Calculated properties

According to RPBE//r2SCAN+rVV10, the removal of one surface atom as GeCl4(g) on initially bare Ge(100), with buckled dimers (p(2×2)), after adsorbing 6.3 HCl per nm² (1.28 nm² cell) (remark: not checked against measurements; a rebuilt layer, which a real surface needn't reach; an upper bound) has a removal energy (at the easiest site found, with any ligands taken from the surface) of 0.91 eV.
At the RPBE//r2SCAN+rVV10 level, the removal of one surface atom as Al(g) on Al(100) at zero adsorbate coverage (1.27 nm² slab cell) (remark: not checked against measurements; an upper bound) shows a removal energy (at the easiest site found, with any ligands taken from the surface) of 3.53 eV.
According to RPBE//r2SCAN+rVV10, the removal of one surface atom as MgF2(g) on hydroxylated MgO(111), with 13.1 bridging OH per nm², after adsorbing 4.4 HF per nm² (0.92 nm² cell) (remark: not checked against measurements; a rebuilt layer, which a real surface needn't reach; an upper bound) has a removal energy (at the easiest site found, with any ligands taken from the surface) of 5.55 eV.
According to HSE06//r2SCAN+rVV10, the removal of one surface atom as H2O(g) on hydroxylated monoclinic HfO2(-111) with 2.3 terminal and 2.3 bridging OH per nm², after adsorption of 0.8 HCl per nm² (1.31 nm² slab cell) (remark: not checked against measurements; an upper bound) has a removal energy (at the easiest site found, with any ligands taken from the surface) of 1.19 eV.
According to rev-vdW-DF2//r2SCAN+rVV10, the removal of one surface atom as NH3(g) on NH2/NH-terminated a-Si3N4 with 1.7 HCl/nm² adsorbed (rearranged structure) (1.16 nm² slab cell) (remark: not checked against measurements; a rebuilt layer, which a real surface needn't reach; an upper bound; one patch of a glass that a learned potential made) has a removal energy (at the easiest site found, with any ligands taken from the surface) of 2.56 eV.
According to r2SCAN+rVV10, the removal of one surface atom as H2O(g) on initially clean anatase TiO2(101) after adsorption of 7.8 HF/nm² (1.16 nm² slab cell) (remark: not checked against measurements; a rebuilt layer, which a real surface needn't reach; an upper bound) has a removal energy (at the easiest site found, with any ligands taken from the surface) of 0.87 eV.
According to RPBE//r2SCAN+rVV10, the removal of one surface atom as SiF(g) on Si(100)-(2×1) passivated with one H per dimer atom, in which 6.8 H/nm² have been swapped for F (1.18 nm² slab cell) (remark: not checked against measurements; an upper bound) has a removal energy (at the easiest site found, with any ligands taken from the surface) of 5.13 eV.
At the r2SCAN+rVV10 level, the removal of one surface atom as CuCl(g) on initially bare Cu(110), after adsorbing 2.8 Cl per nm² (0.72 nm² cell) (remark: not checked against measurements; an upper bound) shows a removal energy (at the easiest site found, with any ligands taken from the surface) of 4.42 eV.
According to RPBE//r2SCAN+rVV10, the removal of one surface atom as NH3(g) on AlN(10-10), with one NH2 on each top Al and one H on each top N, after adsorbing 4.3 HF per nm² (0.93 nm² slab cell) (remark: not checked against measurements; an upper bound) has a removal energy (at the easiest site found, with any ligands taken from the surface) of 0.15 eV.
According to RPBE//r2SCAN+rVV10, the removal of one surface atom as H2O(g) on wurtzite ZnO(0001), hydroxylated (5.6 bridging OH nm⁻²), after HCl uptake of 5.5 nm⁻² (1.08 nm² slab cell) (remark: not checked against measurements; a rebuilt layer, which a real surface needn't reach; an upper bound; the polar slab has an unscreened field) has a removal energy (at the easiest site found, with any ligands taken from the surface) of 0.38 eV.
At the rev-vdW-DF2//r2SCAN+rVV10 level, the removal of one surface atom as AgCl(g) on Cl/Ag(111) with 6.9 Cl atoms nm⁻² adsorbed on the originally clean surface (0.86 nm² slab cell) (remark: not checked against measurements; an upper bound) shows a removal energy (at the easiest site found, with any ligands taken from the surface) of 2.28 eV.
According to RPBE//r2SCAN+rVV10, the removal of one surface atom as Ru(g) on initially bare Ru(0001), after adsorbing 4.0 Cl per nm² (0.76 nm² cell) (remark: not checked against measurements; an upper bound) has a removal energy (at the easiest site found, with any ligands taken from the surface) of 7.18 eV.
According to RPBE//r2SCAN+rVV10, the removal of one surface atom as GeH(g) on initially bare Si0.5Ge0.5(100), with buckled dimers (p(2×2)), after adsorbing 0.8 HF per nm² (1.23 nm² slab cell) (remark: not checked against measurements; an upper bound; one random arrangement of the alloy) has a removal energy (at the easiest site found, with any ligands taken from the surface) of 4.45 eV.
According to r2SCAN+rVV10, the removal of one surface atom as AlF3(g) on F-bearing a-Al2O3 in a rearranged geometry after 1:2 exchange of O for F at 1.8 O sites/nm² (1.11 nm² slab cell) (remark: not checked against measurements; a rebuilt layer, which a real surface needn't reach; an upper bound; one patch of a glass that a learned potential made) has a removal energy (at the easiest site found, with any ligands taken from the surface) of 3.31 eV.
At the RPBE//r2SCAN+rVV10 level, the removal of one surface atom as Pt(g) on Cl/Pt(111) with 5.0 Cl atoms nm⁻² adsorbed on the originally clean surface (0.80 nm² slab cell) (remark: not checked against measurements; an upper bound) shows a removal energy (at the easiest site found, with any ligands taken from the surface) of 4.83 eV.
According to r2SCAN+rVV10, the removal of one surface atom as GaCl3(g) on GaN(0001) with 75% of the surface Ga atoms terminated by OH and 25% by H2O, after adsorption of 7.6 HCl/nm² (1.05 nm² slab cell) (remark: not checked against measurements; a rebuilt layer, which a real surface needn't reach; an upper bound; the polar slab has an unscreened field; the starting surface has a lower form) has a removal energy (at the easiest site found, with any ligands taken from the surface) of 1.58 eV.
According to r2SCAN+rVV10, the removal of one surface atom as SnCl4(g) on initially bare (110) surface of rutile SnO2 after exchanging 3.1 oxygen atoms per square nanometer for 2 chlorine atoms apiece (1.29 nm² slab cell) (remark: not checked against measurements; an upper bound; sensitive to the slab's thickness) has a removal energy (at the easiest site found, with any ligands taken from the surface) of 5.12 eV.
At the r2SCAN+rVV10 level, the removal of one surface atom as InCl(g) on initially unpassivated InP(110) with chlorine adsorbed to an areal density of 8.2 atoms/nm² (1.47 nm² slab cell) (remark: not checked against measurements; a rebuilt layer, which a real surface needn't reach; an upper bound) shows a removal energy (at the easiest site found, with any ligands taken from the surface) of 2.22 eV.
At the HSE06//r2SCAN+rVV10 level, the removal of one surface atom as GaF3(g) on initially bare amorphous InGaZnO4, after adsorbing 7.7 HF per nm² (1.16 nm² cell) (remark: not checked against measurements; a rebuilt layer, which a real surface needn't reach; an upper bound; one patch of a glass that a learned potential made) shows a removal energy (at the easiest site found, with any ligands taken from the surface) of 3.15 eV.
At the r2SCAN+rVV10 level, the removal of one surface atom as GaF3(g) on initially bare GaAs(110), after adsorbing 6.7 HF per nm² (1.35 nm² cell) (remark: not checked against measurements; an upper bound) shows a removal energy (at the easiest site found, with any ligands taken from the surface) of 2.83 eV.
According to r2SCAN+rVV10, the removal of one surface atom as MoO3(g) on monolayer MoS2, after replacing 11.5 S per nm² by 2 O each (1.40 nm² cell) (remark: not checked against measurements; a rebuilt layer, which a real surface needn't reach; an upper bound) has a removal energy (at the easiest site found, with any ligands taken from the surface) of 6.06 eV.
According to rev-vdW-DF2//r2SCAN+rVV10, the removal of one surface atom as MoF6(g) on F/Mo(100) with 7.6 F atoms nm⁻² adsorbed on the originally clean surface (0.79 nm² slab cell) (remark: not checked against measurements; an upper bound; r2SCAN+rVV10's magnetism here may be an artefact) has a removal energy (at the easiest site found, with any ligands taken from the surface) of 8.63 eV.
According to r2SCAN+rVV10, the removal of one surface atom as InBr3(g) on initially bare bixbyite In2O3(111), after adsorbing 6.8 HBr per nm² (1.78 nm² cell) (remark: not checked against measurements; a rebuilt layer, which a real surface needn't reach; an upper bound) has a removal energy (at the easiest site found, with any ligands taken from the surface) of 2.04 eV.
At the rev-vdW-DF2//r2SCAN+rVV10 level, the removal of one surface atom as SiO(g) on 4H-SiC(0001), with one H on each top Si atom, after adsorbing 12.2 O per nm² (0.98 nm² slab cell) (remark: not checked against measurements; a rebuilt layer, which a real surface needn't reach; an upper bound; on the hexagonally stacked one of this polytype's two terraces) shows a removal energy (at the easiest site found, with any ligands taken from the surface) of 10.80 eV.